DFT results

vdW-DF gives the (110) Au4 Rh1 Y5 surface (P4/mmm, No. 123) (10.0 Å thin film) a work function Φ of 2.71 eV.